r2SCAN predicts that monoclinic InGa₃O₆ (Cm) (at 600 K) has a lattice heat conductivity of 2.2 W/(m K), an isotopically pure κph of 2.2 W/(m K), a κ_lat (grain size 100 nm) of 2.0 W/(m K), a lattice thermal diffusivity αL of 0.67 mm²/s, an isochoric heat capacity Cv of 3.27 MJ/(m³ K) and a heat-capacity-weighted relative anharmonic linewidth (% of phonon frequency) of 6.3.